DFT results

compound  symmetry  method  result
Co3VNb2  No. 194  r²SCAN  mean Bader charge (Nb) 0.86 e; mean Bader charge (V) 0.70 e; mean Bader charge (Co) -0.81 e
In4PdRhSr2  No. 38  r²SCAN  mean Bader charge (Sr) 1.35 e; mean Bader charge (Rh) -1.17 e; mean Bader charge (Pd) -1.09 e; mean Bader charge (In) -0.11 e
Sn3La7N2  No. 65  r²SCAN  mean Bader charge (La) 1.29 e; mean Bader charge (Sn) -1.80 e; mean Bader charge (N) -1.83 e
CsTlInCl3  C2/m  r2SCAN+rVV10  mean Bader charge (Cs) 0.86 e; mean Bader charge (Tl) 0.67 e; mean Bader charge (In) 0.72 e; mean Bader charge (Cl) -0.75 e
Cu3BrF4  No. 2  r2SCAN+U  mean Bader charge (Cu) 1.14 e; mean Bader charge (Br) -0.46 e; mean Bader charge (F) -0.74 e
ThTlRbCl6  No. 163  r2SCAN+rVV10  mean Bader charge (Rb) 0.88 e; mean Bader charge (Tl) 0.80 e; mean Bader charge (Th) 2.62 e; mean Bader charge (Cl) -0.72 e
OsYb2B6  No. 55  r²SCAN  mean Bader charge (Yb) 1.56 e; mean Bader charge (Os) -0.09 e; mean Bader charge (B) -0.50 e
C10H22Br2N2  No. 15  r2SCAN+rVV10  mean Bader charge (C) 0.12 e; mean Bader charge (H) 0.11 e; mean Bader charge (N) -1.11 e; mean Bader charge (Br) -0.73 e
V4SiSe4S4  No. 216  r²SCAN  mean Bader charge (V) 1.42 e; mean Bader charge (Si) 2.09 e; mean Bader charge (Se) -1.02 e; mean Bader charge (S) -0.93 e
ZnAgLaGe2  No. 119  r²SCAN  mean Bader charge (La) 1.52 e; mean Bader charge (Ag) -0.34 e; mean Bader charge (Zn) 0.17 e; mean Bader charge (Ge) -0.67 e
CmSb3S6  No. 11  r2SCAN+rVV10  mean Bader charge (Cm) 1.85 e; mean Bader charge (Sb) 1.27 e; mean Bader charge (S) -0.94 e
pyrochlore yttrium digermanate  No. 227  r²SCAN  mean Bader charge (Y) 2.25 e; mean Bader charge (Ge) 2.55 e; mean Bader charge (O) -1.37 e
GaCoV6  No. 200  r²SCAN  mean Bader charge (V) 0.46 e; mean Bader charge (Co) -1.55 e; mean Bader charge (Ga) -1.20 e
Cs2Fe(SO4)2·6H2O  P21/c  r2SCAN+U  mean Bader charge (Cs) 0.91 e; mean Bader charge (Fe) 1.56 e; mean Bader charge (H) 0.64 e; mean Bader charge (S) 4.06 e; mean Bader charge (O) -1.37 e
Sb2O2Se  No. 139  r²SCAN  mean Bader charge (Sb) 1.75 e; mean Bader charge (O) -1.28 e; mean Bader charge (Se) -0.93 e
GaRhFeHf  No. 216  r²SCAN  mean Bader charge (Hf) 1.56 e; mean Bader charge (Fe) -0.39 e; mean Bader charge (Rh) -1.29 e; mean Bader charge (Ga) 0.11 e